* clean amorphous Al₂O₃ surface, one impact of a neutral 35 eV Ar atom, incident along the normal, aimed at a point 0.1 Å from the highest atom, which is O, on a line that passes 0.10 Å from O at the top and 1.49 Å from Al 0.5 Å below the top, slab at 0 K: r2SCAN molecular dynamics (remark: the total energy wasn't well conserved; one trajectory, not a mean; a learned potential made the glass) maximum E_recoil over all Al atoms of the slab 3.38 eV, maximum E_recoil over all O atoms of the slab 18.09 eV